First-principles data

With DFT-r2SCAN, we obtain for a Zn atom (bonded to 4 O; 3.21 Å from the defect) at an O vacancy holding one H (charge +1; as H on metal; the missing O was bonded to 2 Ga and 1 Zn; nearest metals Ga at 1.7 Å, Ga at 1.9 Å, Zn at 2.0 Å, In at 3.2 Å and Zn at 3.4 Å) in a-InGaZnO (In:Ga:Zn = 1:1:2) (remark: such values missed their lab check; a learned potential made the glass; the sign means little, as η is near 1) a QCC C_Q for Zn-67 of -21.7 MHz and a η$_{Q}$ of 0.95.
With DFT-r2SCAN, we obtain for a Zn atom (bonded to 4 O at 1.92 to 2.03 Å) in a-InGaZnO (In:Ga:Zn = 5:1:6) (defect-free, quenched sample 4) (remark: such values missed their lab check; a learned potential made the glass) a QCC C_Q for Zn-67 of 15.9 MHz and a η$_{Q}$ of 0.46.
With DFT-r2SCAN, we obtain for a Zn atom (bonded to 4 O; 3.40 Å from the defect) at an O vacancy holding one H (charge -1; as H on metal; the missing O was bonded to 1 In and 3 Zn; nearest metals Zn at 1.8 Å, Zn at 2.2 Å, In at 2.3 Å, Zn at 2.5 Å and Zn at 3.1 Å) in amorphous In-Zn-O with In:Zn = 1:5 (remark: such values missed their lab check; a learned potential made the glass; it may ionize in a larger cell; metals trap two of the electrons, and in HSE06 such forms are almost never as stable as charge +1) a QCC C_Q for Zn-67 of 16.1 MHz and a η$_{Q}$ of 0.27.
Calculations on a Zn atom (neighbours O at 1.87, 1.92 and 2.01 Å; H at 1.65 Å; nearest metal Zn at 2.87 Å; 1.65 Å from the defect) at an O vacancy holding two H (charge 0; as two H on metals; the missing O was bonded to 2 In, 1 Ga and 1 Zn; nearest metals Ga at 1.7 Å, Zn at 2.0 Å, In at 2.2 Å, In at 2.6 Å and Zn at 3.3 Å) in amorphous InGaZnO$_{4}$ cooled from the melt at 3 K/ps with LAK on r2SCAN geometries (remark: such values missed their lab check; a learned potential made the glass) yield a QCC C_Q for Zn-67 of -22.1 MHz and a η$_{Q}$ of 0.76.
With DFT-r2SCAN, we obtain for a Zn atom (bonded to 5 O; 3.10 Å from the defect) at interstitial H (charge -1; as H on metal; nearest metals Zn at 1.7 Å, In at 1.9 Å, In at 2.6 Å, Zn at 2.7 Å and In at 3.0 Å) in a-InGaZnO (In:Ga:Zn = 2:1:1) (remark: such values missed their lab check; a learned potential made the glass; usually not the lowest form at this charge) a QCC C_Q for Zn-67 of 23.8 MHz and a η$_{Q}$ of 0.36.
Calculations on a Zn atom (bonded to 4 O at 1.93 to 2.02 Å) in amorphous In-Zn-O with In:Zn = 1:3 (defect-free, quenched sample 3) with DFT-r2SCAN (remark: such values missed their lab check; a learned potential made the glass; the sign means little, as η is near 1) yield a QCC C_Q for Zn-67 of 14.0 MHz and a η$_{Q}$ of 0.93.
With DFT-r2SCAN, we obtain for a Zn atom (bonded to 4 O; 2.46 Å from the defect) at an O vacancy holding one H (charge +1; as H on metal; the missing O was bonded to 1 In and 3 Zn; nearest metals Zn at 1.7 Å, In at 2.2 Å, Zn at 2.4 Å, Zn at 2.5 Å and In at 3.3 Å) in amorphous In-Zn-O with In:Zn = 1:1 (remark: such values missed their lab check; a learned potential made the glass) a QCC C_Q for Zn-67 of 29.2 MHz and a η$_{Q}$ of 0.83.
With LAK on r2SCAN geometries, we obtain for a Zn atom (bonded to 4 O; 3.74 Å from the defect) at an O vacancy holding one H (charge +1; as H on metal; the missing O was bonded to 1 Ga and 2 Zn; nearest metals Ga at 1.8 Å, Zn at 1.9 Å, Zn at 2.3 Å, Zn at 2.6 Å and Ga at 3.3 Å) in a-InGaZnO (In:Ga:Zn = 1:3:6) (remark: such values missed their lab check; a learned potential made the glass) a QCC C_Q for Zn-67 of 38.6 MHz.
Calculations on a Zn atom (bonded to 5 O; 2.88 Å from the defect) at interstitial H (charge -1; as H on metal; nearest metals Zn at 1.7 Å, Zn at 1.8 Å, Zn at 2.2 Å, Zn at 2.7 Å and Zn at 2.9 Å) in amorphous In-Ga-Zn oxide (In:Ga:Zn = 1:1:4) with DFT-r2SCAN (remark: such values missed their lab check; a learned potential made the glass; usually not the lowest form at this charge) yield a QCC C_Q for Zn-67 of -17.1 MHz and a η$_{Q}$ of 0.30.
With DFT-r2SCAN, we obtain for a Zn atom (bonded to 5 O at 1.97 to 2.43 Å) in amorphous Ga-Zn-O with Ga:Zn = 1:1 (defect-free, quenched sample 1) (remark: such values missed their lab check; a learned potential made the glass) a QCC C_Q for Zn-67 of -7.9 MHz and a η$_{Q}$ of 0.71.
With LAK on r2SCAN geometries, we obtain for a Zn atom (bonded to 4 O; 3.60 Å from the defect) at an O vacancy (charge 0; the missing O was bonded to 1 In, 1 Ga and 2 Zn; nearest metals Ga at 1.7 Å, Zn at 1.8 Å, Zn at 1.9 Å, In at 2.6 Å and Ga at 3.3 Å) in a-InGaZnO (In:Ga:Zn = 3:1:2) (remark: such values missed their lab check; a learned potential made the glass) a QCC C_Q for Zn-67 of -18.6 MHz.
With LAK on r2SCAN geometries, we obtain for a Zn atom (bonded to 4 O; 2.96 Å from the defect) at an O vacancy holding one H (charge -1; as H on metal; the missing O was bonded to 1 Ga and 3 Zn; nearest metals Zn at 1.5 Å, Zn at 1.6 Å, Zn at 1.8 Å, Zn at 2.0 Å and Zn at 3.3 Å) in amorphous Ga-Zn-O with Ga:Zn = 1:2 (remark: such values missed their lab check; a learned potential made the glass; metals trap two of the electrons, and in HSE06 such forms are almost never as stable as charge +1) a QCC C_Q for Zn-67 of 20.8 MHz.
With LAK on r2SCAN geometries, we obtain for a Zn atom (bonded to 4 O at 1.90 to 2.04 Å) in a-InGaZnO (In:Ga:Zn = 1:3:2) (defect-free, quenched sample 7) (remark: such values missed their lab check; a learned potential made the glass) a QCC C_Q for Zn-67 of 24.1 MHz.
Calculations on a Zn atom (neighbours O at 1.96, 1.97, 1.99 and 2.03 Å; nearest metal Zn at 2.63 Å; 2.59 Å from the defect) at interstitial H (charge +1; as a hydroxyl; nearest metals Zn at 2.4 Å, Zn at 2.6 Å, Zn at 2.6 Å, Zn at 2.6 Å and Zn at 2.7 Å) in amorphous Ga-Zn-O with Ga:Zn = 1:5 with HSE06 on r2SCAN geometries (remark: such values missed their lab check; a learned potential made the glass) yield a QCC C_Q for Zn-67 of 14.5 MHz and a η$_{Q}$ of 0.14.
With LAK on r2SCAN geometries, we obtain for a Zn atom (bonded to 4 O; 3.73 Å from the defect) at an O vacancy holding one H (charge -1; as H on metal; the missing O was bonded to 1 In and 2 Ga; nearest metals Ga at 1.8 Å, Ga at 1.8 Å, In at 2.1 Å, Ga at 3.6 Å and Ga at 3.6 Å) in amorphous In-Ga-Zn oxide (In:Ga:Zn = 2:3:1) (remark: such values missed their lab check; a learned potential made the glass; it may ionize in a larger cell; metals trap two of the electrons, and in HSE06 such forms are almost never as stable as charge +1) a QCC C_Q for Zn-67 of 21.5 MHz.
Calculations on a Zn atom (bonded to 4 O; 3.82 Å from the defect) at interstitial H (charge -1; as H on metal; nearest metals In at 1.8 Å, In at 2.3 Å, In at 2.4 Å, Zn at 2.7 Å and In at 3.4 Å) in amorphous In-Ga-Zn oxide (In:Ga:Zn = 5:1:3) with DFT-r2SCAN (remark: such values missed their lab check; a learned potential made the glass; usually not the lowest form at this charge; includes a lasting rearrangement of the glass) yield a QCC C_Q for Zn-67 of 18.0 MHz and a η$_{Q}$ of 0.88.